Simulation summary

r²SCAN predicts that Cs2Pb2BrCl5 (space group Cm, no. 8) has an a-axis lattice constant of 14.55 Å, a b-axis length of 4.378 Å, a lattice constant c of 11.00 Å, a calculated density of 4.441 g/cm^3, an average nearest-neighbor distance of 3.026 Å and a β (conventional cell) of 90.37 degrees. PBEsol predicts that ordered InAs0.8Sb0.2 (space group I-4m2, no. 119) has a ΔE_f of -0.16 eV per atom. r²SCAN predicts that rubidium potassium chloride (Rb2KCl3) (space group P-3m1, no. 164) has a conduction-band effective mass of 0.44 mₑ. HISS+SOC gives Y2IrNi3 (space group R-3m) a cell volume per atom of 15.7 Å^3/atom. r2SCAN+D3(BJ)-ATM gives pyrochlore-type Sc2Si2O7 a wavenumber of the lowest-lying optical phonon at the Brillouin zone centre (negative if imaginary) of 17.44 cm-1, a relative permittivity ε_r (electronic contribution, averaged over directions) of 4.107, a polarization-averaged long-wavelength refractive index of 2.027 and a birefringence Δn (n_e − n_o) of 0.000. When Sc2Si2O7 (thortveitite, C2/m) is measured, the refractive index is 1.756 (single crystal, at 589 nm, least principal value). r2SCAN+rVV10+SOC gives CaPdZn intermetallic (space group Imma, no. 74) an electronic density of states near the Fermi level (within about 0.2 eV) of 0.509 states/eV per atom. HSE06 gives TiV3 intermetallic (space group Fm-3m, no. 225) a ΔE_f of 0.12 eV per atom. LDA gives Na2SrSbF (space group P4/mmm, no. 123) a ΔE_f of -1.68 eV per atom.